First-principles data

ordered Ga$_{0.5}$Al$_{0.5}$Sb in P$\bar{4}$m2, cobalt dopant on a gallium site, ordered alloy by r2SCAN+rVV10 => Co–Sb nearest-neighbour bond length for charge 0 2.52 Å, magnitude of the Co displacement from its lattice site for defect charge 0 0.04 Å, Co–Sb nearest-neighbour bond length for charge -1 2.54 Å, magnitude of the Co displacement from its lattice site for defect charge -1 0.03 Å